compound	space group	functional	result
SrMnIrGe2	#119	r²SCAN	magnitude of the Mn spin magnetic moment with spin-orbit coupling 3.44 μ_B
VMnB3	#63	r²SCAN	mean atomic volume 8.0 A^3/atom
PtAu6Zn10	#162	r²SCAN	interband imaginary permittivity ε″ at 3 eV 9.2; interband imaginary permittivity ε″ at 5 eV 4.3
Ca3Au9Al2	Immm	r²SCAN	mean atomic volume 20.4 A^3/atom
ScNi4Ge2	#136	r²SCAN	free-carrier plasma energy without interband screening 3.29 eV; smallest principal Drude plasma energy ħω_p 2.88 eV; ħω of the lowest plasmon 17.95 eV; localized surface plasmon resonance quality factor −ε1/ε2 at 633 nm 0.37; solar absorptance αs (opaque) 39 %; visible light transmission (VLT) through a 10 nm film 30 %
YbO2	#12	HSE06	theoretical E_gap 4.46 eV
PuTcF7	#4	r2SCAN+U	average QTAIM charge of Pu 2.44 e; average QTAIM charge of Tc 2.45 e; average QTAIM charge of F -0.70 e
KAgHgBr5	#15	r2SCAN+rVV10	average QTAIM charge of K 0.86 e; average QTAIM charge of Ag 0.66 e; average QTAIM charge of Hg 0.70 e; average QTAIM charge of Br -0.45 e
LaPd2PtGe	I4mm	r²SCAN	shear modulus 42.7 GPa; Young's modulus (Y) 116 GPa; transverse contraction ratio 0.35; theoretical density 10.7 g/cc; bulk modulus (K) 130 GPa; universal elastic anisotropy index 0.12
RbBiCrCl6	#5	HSE06	maximum absolute local magnetic moment on Cr (atomic-sphere integration) 3.46 μ_B
12R-Cs2NaFeF6	-	r2SCAN+U	distance between the nearest iron and fluorine atoms 1.95 Å; distance between the nearest sodium and fluorine atoms 2.25 Å; distance between the nearest cesium and fluorine atoms 3.12 Å
TaAsO4	#52	r²SCAN	electron mass parallel to the a-axis 0.88 mₑ; effective electron mass in the c direction 1.1 mₑ; b-axis electron effective mass 1.5 mₑ